Computed values

formula, space group, case, theory, remark, highest optical phonon frequency at Γ [cm-1]
CsRbGeBr₄, I4mm, "biaxially strained by +2% in the (110) plane, cell otherwise fixed", r²SCAN+D3(BJ)-ATM, without LO-TO splitting, 129